Calculated properties

1. CsLaSeTe (space group R3m, rhombohedral): LDA mean atomic volume 36.8 A^3/atom